First-principles data

Within optB88-vdW, a neutral H vacancy in epsilon-HfH2 [I4/mmm] (24-atom cell) is found to have a density of states within about 0.4 eV of the Fermi level of 0.216 states/eV per atom.

rock salt tin arsenide [Fm-3m] was studied in DFT (r2SCAN) (remark: doubtful), where its density of states within about 0.4 eV of the Fermi level equals 0.315 states/eV per atom.

VSiC2 [P3m1] was studied in rSCAN, where its density of states within about 0.4 eV of the Fermi level equals 0.318 states/eV per atom, its spin polarisation near the Fermi level equals 86.08 % and its largest spin moment on one atom equals 0.818 μB.

MnCoPd6 [P4/mmm] was studied in DFT-PBEsol, where its density of states within about 0.4 eV of the Fermi level equals 1.104 states/eV per atom, its spin polarisation near the Fermi level equals -34.52 % and its largest spin moment on one atom equals 3.812 μB.

Within WC, the point defect B_{N} (next to 3 Hf and 3 Zr) in Hf2Zr2CN3 [R-3m] (on 1 of 12 sublattice sites) is found to have a density of states within about 0.4 eV of the Fermi level of 0.280 states/eV per atom.

Within DFT (r2SCAN), the neutral point defect V_{Ge} (next to 3 C) in Ge3C [P6_3mc] (32 atoms/cell) (remark: doubtful) is found to have a density of states within about 0.4 eV of the Fermi level of 0.177 states/eV per atom.

The point defect In_{Mo} (next to 6 Se) in NbMoSSe3 [P3m1] (on 1 of 6 sublattice sites) was studied in r2SCAN+rVV10, where its density of states within about 0.4 eV of the Fermi level equals 0.517 states/eV per atom.

Within DFT (r2SCAN), the neutral point defect B_{i} in Re2N [P6_3/mmc] (24 atoms/cell) is found to have a density of states within about 0.4 eV of the Fermi level of 0.369 states/eV per atom.

TiVO4 [P21] was studied in DFT-PBE, where its density of states within about 0.4 eV of the Fermi level equals 0.424 states/eV per atom, its spin polarisation near the Fermi level equals 87.46 % and its largest spin moment on one atom equals 0.750 μB.

Within BLYP, BiVS4 [P-6m2] is found to have a density of states within about 0.4 eV of the Fermi level of 0.693 states/eV per atom, a spin polarisation near the Fermi level of -9.10 % and a largest spin moment on one atom of 0.790 μB.

Pt5TlSi [P4/mmm] (biaxially strained by +2.25% in the ordered crystal's own (001) plane) was studied in DFT-PBEsol (remark: doubtful), where its density of states within about 0.4 eV of the Fermi level equals 0.463 states/eV per atom.

The point defect F_{O} (next to 1 Nb) in Ba2FeNbO6 (barium iron niobate) [P4/mmm] (8.33% F-doped) was studied in DFT-PBE, where its density of states within about 0.4 eV of the Fermi level equals 0.225 states/eV per atom, its spin polarisation near the Fermi level equals -56.68 %, its net spin moment of the cell equals 7.989 μB and its largest spin moment on one atom equals 3.484 μB.

The point defect In_{Bi} (site 6 of 8) in Bi8TeSe3 [P3m1] (on 1 of 32 sublattice sites) was studied in DFT (LDA), where its density of states within about 0.4 eV of the Fermi level equals 0.453 states/eV per atom.

A neutral Ge-on-Pb antisite (next to 2 Ge and 2 Pb) in GePb2 [I-4m2] (30-atom cell) was studied in DFT-PBE, where its density of states within about 0.4 eV of the Fermi level equals 0.295 states/eV per atom.

The neutral point defect V_{Y} in YCu2 [Imma] (24 atoms/cell) was studied in DFT (LDA) (remark: doubtful: the average over energy may be far from the value at the Fermi level itself, and can even change the other way), where its density of states within about 0.4 eV of the Fermi level equals 0.606 states/eV per atom.

Within DFT-PBEsol, the neutral point defect V_{B} in Co3NiB2 [Cmmm] (36 atoms/cell) is found to have a density of states within about 0.4 eV of the Fermi level of 1.014 states/eV per atom, a spin polarisation near the Fermi level of -44.95 %, a net spin moment of the cell of 18.26 μB and a largest spin moment on one atom of 1.275 μB.

Within WC, A15 Nb3Sn [Pm-3n] (remark: doubtful: the average over energy may be far from the value at the Fermi level itself, and can even change the other way) is found to have a density of states within about 0.4 eV of the Fermi level of 1.196 states/eV per atom.

The neutral point defect V_{Si} (site 1 of 6) in Si2CGe [P3m1] (36 atoms/cell) was studied in DFT-PBEsol, where its density of states within about 0.4 eV of the Fermi level equals 0.166 states/eV per atom.

Ti substituting for Re in ReFe3 [P63/mmc] (25% Ti) was studied in DFT-PBEsol, where its density of states within about 0.4 eV of the Fermi level equals 1.221 states/eV per atom, its spin polarisation near the Fermi level equals -15.89 %, its net spin moment of the cell equals 4.408 μB and its largest spin moment on one atom equals 0.533 μB.

The neutral point defect C_{i} in C11b tungsten disilicide (27 atoms/cell) was studied in DFT-PBE, where its density of states within about 0.4 eV of the Fermi level equals 0.160 states/eV per atom.

Hf3SSe2Te3 [P3m1] was studied in DFT (LDA), where its density of states within about 0.4 eV of the Fermi level equals 0.243 states/eV per atom.

The point defect Bi_{Ta} in TaNbC2 [P-6m2] (on 1 of 8 sublattice sites) was studied in PW91, where its density of states within about 0.4 eV of the Fermi level equals 0.325 states/eV per atom.

Within r2SCAN+rVV10, the neutral point defect H_{i} in TaNbCo6 [P-6m2] (24 atoms/cell) is found to have a density of states within about 0.4 eV of the Fermi level of 0.805 states/eV per atom.

Hf3O [R-3c] was studied in DFT (LDA), where its density of states within about 0.4 eV of the Fermi level equals 0.486 states/eV per atom.

The neutral point defect Ti_{Si} (site 4 of 4) in HfTiSi4 [Amm2] (30 atoms/cell) was studied in DFT (r2SCAN), where its density of states within about 0.4 eV of the Fermi level equals 0.345 states/eV per atom.

The point defect Ge_{In} in SbIn2Bi3 [P-6m2] (on 1 of 8 sublattice sites) was studied in DFT-PBE, where its density of states within about 0.4 eV of the Fermi level equals 0.577 states/eV per atom.

Within optB88-vdW, the neutral point defect V_{Al} in B2 IrAl (32 atoms/cell) (remark: doubtful) is found to have a density of states within about 0.4 eV of the Fermi level of 0.136 states/eV per atom.

Within DFT-PBE, Au3Cu [P4/mmm] is found to have a density of states within about 0.4 eV of the Fermi level of 0.284 states/eV per atom.

Within PW91, Mg5Au2Zn5 [Pm] is found to have a density of states within about 0.4 eV of the Fermi level of 0.317 states/eV per atom.

Si4C3Ge [Amm2] was studied in r2SCAN+D3(BJ)-ATM, where its density of states within about 0.4 eV of the Fermi level equals 0.098 states/eV per atom.

Bi substituting for Si in NiSi2 [Fm-3m] (1 in 16) was studied in WC, where its density of states within about 0.4 eV of the Fermi level equals 0.318 states/eV per atom.

Sc substituting for Mo (site 2 of 2) in Mo3VS8 [Imm2] (1 in 6) was studied in PBE+D3(BJ), where its density of states within about 0.4 eV of the Fermi level equals 0.335 states/eV per atom, its spin polarisation near the Fermi level equals 3.47 %, its net spin moment of the cell equals 0.431 μB and its largest spin moment on one atom equals 0.094 μB.